Calculated properties

* Ca3Hf3MgO12Zr (R3, #146): r²SCAN lattice mismatch strain with Ge(001) at the best simple match 3.7 %